Computed values

| crystal | space group | system | method | remark | average electron effective mass [m_e] |
|---|---|---|---|---|---|
| TeAsCl | P3m1 | sheet, 2 layers | rVV10 | - | 0.27 |
| Pb2Sn2S3Te | Amm2 | - | rVV10 | doubtful: the gap is so narrow that the bands may be inverted | 0.31 |
| monoclinic Sc$_2$Sb$_2$SeS$_5$ | Pm | - | rVV10 | - | 0.77 |
| monoclinic MgMnBi$_2$S$_4$Cl$_2$ | C2/m | - | r²SCAN+rVV10 | not the ground state | 0.48 |
| tetragonal Cs$_2$ReFBr$_5$ | I4mm | - | PBEsol | not the ground state | 1.23 |
| Cs2Ga2As2O | C2/m | - | WC | - | 0.28 |
| monoclinic Hf$_2$ZrSnS$_8$ | C2/m | 2D slab, 3 layers | r²SCAN+D3(BJ)-ATM+SOC | - | 0.39 |
| monoclinic W$_2$MoS$_4$Te$_2$ | Cm | 2D slab, 1 layer | LDA | - | 0.60 |
| Rb2CaZn2Se3S | Cm | - | r²SCAN+D4 | - | 0.27 |
| SrCu2SiS4 | I-42m | - | r²SCAN+SOC | - | 0.28 |
| monoclinic As$_2$OSe$_2$ | C2/m | - | SOGGA | - | 0.43 |
| monoclinic InAl$_2$B$_2$As$_5$ | Cm | - | r2SCAN | - | 0.33 |
| tetragonal ordered AlAs$_{0.25}$Sb$_{0.75}$ | I-42m | - | r2SCAN | - | 0.24 |
| trigonal RbLiPdF$_6$ | P312 | - | BEEF-vdW | doubtful | 6.92 |
| Ga3Al2P4Sb | Imm2 | - | r²SCAN+rVV10 | - | 0.23 |
| LaTaN2O | Pbcm | - | r2SCAN | - | 0.69 |